Calculated properties

CdTaVO6 (Cm) by r²SCAN+rVV10 -> computed smallest direct gap 2.43 eV
Ca3AlN3 (P21/c) by DFT-r2SCAN -> high-frequency dielectric constant ε$_{∞}$ (r2SCAN) 5.28